Computed values

Ca₅Mg₃C₁₆ (Fmmm) by r²SCAN0 -> calculated Eg 4.2 eV
Co₂AgAl (P3m1), (112̄0) slab, 6.7 Å thick layer by DFT (r2SCAN) -> work function Φ 4.3 eV